- amorphous InGaZnO4 (cooled at 270 K/ps), O atom (neighbours Zn at 1.98 Å (which has 4 O), Zn at 1.98 Å (5 O), In at 2.08 Å (4 O), Zn at 2.19 Å (4 O); 3.14 Å from the defect) at an O vacancy holding one H (charge -1; as H on metal; the missing O was bonded to 2 In and 1 Ga; nearest metals Ga at 1.6 Å, In at 2.1 Å, In at 2.7 Å, Ga at 3.5 Å and Ga at 3.6 Å): DFT-r2SCAN (remark: such values missed their lab check; a learned potential made the glass; it may ionize in a larger cell; metals trap two of the electrons, and in HSE06 such forms are almost never as stable as charge +1) ¹⁷O quadrupolar coupling constant C_Q -3.15 MHz, asymmetry η$_Q$ of the quadrupole coupling tensor 0.61